First-principles data

When rock-salt BN is calculated with PET-OMAD-S (machine-learned potential) (remark: doubtful: it includes the strain energy of another functional's geometry), the ΔE relative to P63/mmc is 1646 meV/atom.
When HfN (space group P63mc) is calculated with DFT (PBE) (remark: doubtful: it includes the strain energy of another functional's geometry), the ΔE relative to P63/mmc is 405.7 meV/atom.
We ran AIREBO (force field) on 3R graphite (C) (initial space group R-3m, form 2) (remark: doubtful: it includes the strain energy of another functional's geometry) and found that its ΔE relative to P63/mmc is -0.04 meV/atom.
When tetragonal Sn (space group No. 96) is calculated with DFT (PBE) (remark: doubtful), the ΔE relative to P63/mmc is 54.47 meV/atom.
When hexagonal InS (space group No. 187) is calculated with DFT (LDA) (remark: doubtful: it includes the strain energy of another functional's geometry), the ΔE relative to P63/mmc is -2.30 meV/atom.
When CuSe (space group Fm-3m) is calculated with rVV10 (remark: doubtful: it includes the strain energy of another functional's geometry), the ΔE relative to P63/mmc is 81.61 meV/atom.